formula & symmetry & method & remark & highest phonon wavenumber at q = 0 (without LO–TO splitting) [cm-1] \\
\hline
HgAg$_{2}$SiSeTe$_{3}$ & Cm & DFT (PBEsol) & without LO-TO splitting & 380 \\
cesium actinium sulfide (CsAcS$_{2}$) & R3m & PET-MAD-S 1.6 (machine-learned potential) & without LO-TO splitting & 248 \\
Pd-Cu-Ga compound Pd$_{6}$CuGa$_{5}$ & P2/m & DFT (PBEsol) & without LO-TO splitting & 238 \\
TiWSiGe$_{3}$ & C2 & DFT (PBEsol) & without LO-TO splitting & 353 \\
Sc-Ru-Ga compound ScRu$_{2}$Ga$_{2}$ & P4/mbm & MACE-MPA-0 (machine-learned potential) & without LO-TO splitting & 272 \\
Ti-Ru-Cu compound Ti$_{6}$RuCu$_{5}$ & Cmm2 & DFT (PBEsol) & without LO-TO splitting & 303 \\
Mo2N3 & Cm & MACE-MPA-0 (machine-learned potential) & without LO-TO splitting & 642 \\
V$_{2}$MgO$_{2}$F$_{8}$ & C2/m & rVV10 & without LO-TO splitting & 1073 \\
copper tantalum oxide (CuTa$_{2}$O$_{6}$) & Imm2 & DFT (PBEsol) & without LO-TO splitting & 907 \\
Sc2PdAg & P4/mmm & DFT (PBEsol) & without LO-TO splitting & 250 \\
SnCdNaKS$_{4}$ & I$\bar{4}$ & DFT (PBEsol) & without LO-TO splitting & 349 \\
Sc$_{5}$SiS$_{4}$ & I4/m & DFT (PBEsol) & without LO-TO splitting & 397 \\